Simulation summary

VHfTaS6 (P3m1) was studied in PBE+D3(BJ), where its lattice constant a equals 3.395 Å, its lattice constant c equals 16.95 Å, its density equals 5.918 g/cm³, its mean distance to the nearest neighbour equals 2.453 Å, its shortest distance from V to its first shell of neighbours equals 2.385 Å and its longest distance from V to its first shell of neighbours equals 2.389 Å. Within DFT-PBEsol, Al10CrTa (P312) is found to have a volume of 15.3 Å³ per atom.